Calculated properties

r2SCAN predicts that TlTi5Se8 (C2/m) has a theoretical band-gap energy of 0.00 eV.

HSE06 gives monoclinic SnThNa2Te4 (P2/m) a theoretical band-gap energy of 1.14 eV.